First-principles data

According to PBEsol, the (10-10) hcp Pd surface (14.1 Å film) has a mean nearest-neighbour distance of 2.690 Å, a film thickness measured between the outermost atomic centers of 12.18 Å and a shortest interatomic contact of 2.671 Å.
At the rigid-ion Morse (force field) level, Mn2ZrSnO6 (R3) (remark: not the ground state) shows a speed of sound (shear waves, polycrystal) of 3.989 km/s and a Debye temperature from elastic constants of 576.2 K.